Computed values

Formula  Space group  Case  lab value  Functional  Remark  Result
monoclinic Cu₃PtZn  C2/c, No. 15  -  -  r²SCAN  -  ρ 11.80 g cm⁻³; average nearest-neighbour interatomic distance 2.582 angstrom; a-axis length 4.541 angstrom; lattice constant b 13.11 angstrom; lattice constant c 4.555 angstrom; ∠(a, c) of the conventional cell 110.5 deg
Sc5In2N7  C2/m  C2/m order with 38% unlike pairs  -  r²SCAN  -  ΔEf -1.54 eV per atom
orthorhombic Sn₂PbCdTe₄  Cmmm, No. 65  -  -  HSE  -  calculated E_gap 0.00 eV
tetragonal La₅KS₈  I4̄, No. 82  -  -  r²SCAN  -  calculated E_gap 2.38 eV
trigonal AsS₂  P3̄m1, No. 164  -  -  r2SCAN+D3(BJ)  -  ΔEf -0.04 eV per atom
tetragonal HfVO₄  P4̄2₁m, No. 113  -  -  GGA-PBEsol  -  average volume per atom 11.1 Å3/atom
hexagonal TaWN₂  P6̄m2, No. 187  (0001) biaxial strain, ε = -2.4%  -  PET-OMat-S (machine-learned potential)  -  average volume per atom 10.4 Å3/atom
hexagonal plutonium disilicide (PuSi₂)  P6/mmm, No. 191  -  a = 3.884, c = 4.082 Å (β, AlB2 type), density 9.18 g/cm³ (β, hexagonal, theoretical density)  GGA-PBEsol  not the ground state  a-axis length 4.049 angstrom; ρ 9.347 g cm⁻³; average nearest-neighbour interatomic distance 2.558 angstrom